{"formula": "CsTaB2O6", "sg": "Amm2", "xc": "PBEsol", "calculated band gap [eV]": 3.30}
{"formula": "Cl1 N1 O1", "sg": "No. 62", "xc": "r²SCAN+D4", "calculated band gap [eV]": 2.15}